{"formula": "TaWMo2", "sg": "P2/m", "xc": "PET-OMat-S (machine-learned potential)", "formation energy per atom [eV per atom]": -0.1}
{"formula": "K2S3", "sg": "Cmc21", "xc": "DFT (PBE)", "remark": "doubtful: it includes the strain energy of another functional's geometry", "formation energy per atom [eV per atom]": -0.8, "experiment": "formation enthalpy -474 kJ/mol, or -0.983 eV/atom (orthorhombic)"}